Computed values

1. LiBaFeF₆ [P312]: r2SCAN+U theoretical minimum direct band gap 4.88 eV